{"formula": "HfNb2TiC4", "sg": "C2/m", "case": "+2.4% biaxial strain in the (001) plane", "xc": "MACE-MPA-0 (machine-learned potential)", "strain energy Es [meV/atom]": 24.30, "direction-averaged in-plane stress σip (positive for tension) [GPa]": 13.71}
{"formula": "SnWO5", "sg": "Cc", "case": "at 2 GPa", "xc": "HSE06@PBE", "calculated band-gap energy [eV]": 3.43}
{"formula": "SnSi2O6", "sg": "C222", "case": "at 2.5 GPa", "xc": "SevenNet-l3i5 (machine-learned potential)", "average volume per atom [Å³/atom]": 16.0}
{"formula": "zinc(II) oxide", "sg": "F-43m", "case": "+3.6% shear strain between [001] and [110]", "xc": "DFT (LDA)", "directionally averaged hole effective mass (harmonic mean) [m₀]": 0.389, "strain energy Es [meV/atom]": 3.017, "shear stress τ [GPa]": 2.326, "experiment": "unstrained ZnO (wurtzite, P63mc): hole mass = 0.59 m_e (single value)"}
{"formula": "indium(III) nitride", "sg": "F-43m", "case": "+3% uniaxial strain along [110]", "xc": "PET-OMat-S (machine-learned potential)", "strain energy Es [meV/atom]": 6.747, "uniaxial stress (+ tensile, − compressive) [GPa]": 4.319}
{"formula": "AlSi2O6", "sg": "C222", "case": "-1% biaxial strain in the (001) plane", "xc": "MACE-MPA-0 (machine-learned potential)", "strain energy Es [meV/atom]": 0.646, "direction-averaged in-plane stress σip (positive for tension) [GPa]": -0.650}
{"formula": "BaSrIn2O5", "sg": "Cc", "xc": "SevenNet-0 (machine-learned potential)", "average volume per atom [Å³/atom]": 16.9}
{"formula": "SiGe", "sg": "Cm", "xc": "Tersoff (force field)", "shear modulus (VRH average) [GPa]": 55.88, "Young's modulus E in the Hill approximation [GPa]": 137.8}
{"formula": "Hg4SSe2Te", "sg": "Cm", "xc": "Stillinger-Weber (force field)", "average volume per atom [Å³/atom]": 28.6}
{"formula": "TlYS2", "sg": "R-3m", "case": "on the lattice of TlBiS2", "xc": "DFT-r2SCAN", "remark": "without LO-TO splitting", "top zone-centre optical mode [1/cm]": 258}
{"formula": "HfFeSe", "sg": "F-43m", "case": "+2.4% uniaxial strain along [111], other dimensions held", "xc": "DFT (LDA)", "DOS(EF) [states/eV per atom]": 0.140}
{"formula": "WReO6", "sg": "P4/mmm", "xc": "DFT-PBE", "density of states within about 0.2 eV of the Fermi energy [states/eV per atom]": 0.168}
{"formula": "LaYCuS4", "sg": "I4mm", "xc": "DFT-PBEsol", "enthalpy of formation [eV per atom]": -1.55}
{"formula": "HgBa2Ca2Mn3O8", "sg": "P4/mmm", "xc": "SevenNet-0 (machine-learned potential)", "elastic constant C44 [GPa]": 1.77, "Poisson's ratio from the Hill-averaged bulk and shear moduli": 0.319}
{"formula": "La2FeCoSi2", "sg": "P-4m2", "xc": "PET-OMat-S (machine-learned potential)", "average volume per atom [Å³/atom]": 19.9}
{"formula": "ZrMoO5", "sg": "I4mm", "xc": "DFT-r2SCAN", "remark": "doubtful", "me* [m₀]": 0.47}
{"formula": "In2Ga2S2TeSe", "sg": "P31m", "xc": "PBE+D3(BJ)", "enthalpy of formation [eV per atom]": -0.45}
{"formula": "InGaNAs", "sg": "P3m1", "case": "+2.4% biaxial strain in the (0001) plane", "xc": "PBE+D3", "density of states within about 0.2 eV of the Fermi energy [states/eV per atom]": 0.280, "Fermi velocity averaged over the Fermi surface [10⁵ m/s]": 3.843}
{"formula": "GaGeSbTe4", "sg": "I-4m2", "case": "on the lattice of ScGeSbTe4", "xc": "DFT-r2SCAN", "density of states within about 0.2 eV of the Fermi energy [states/eV per atom]": 0.450}
{"formula": "InAlSb2", "sg": "P-4m2", "xc": "DFT-PBE", "me* [m₀]": 0.03}
{"formula": "Ga4Al2SbPAs4", "sg": "C2", "case": "-1% biaxial strain in the (001) plane", "xc": "PET-MAD-S 1.6+D3(BJ) (machine-learned potential)", "average volume per atom [Å³/atom]": 22.8}
{"formula": "Rb2TeCl3I3", "sg": "R3m", "xc": "DFT-PBEsol", "unit-cell parameter a [angstrom]": 7.963, "c-axis lattice parameter [angstrom]": 18.64, "ρ_calc [g/cm3]": 3.824, "average nearest-neighbor distance [angstrom]": 2.919}
{"formula": "BaTiV2O8", "sg": "I-4m2", "case": "at 1.5 GPa", "xc": "DFT (LDA)", "volumetric strain [%]": -1.156}
{"formula": "ZrGeSi2O8", "sg": "C2", "xc": "DFT-PBEsol", "calculated band-gap energy [eV]": 4.58}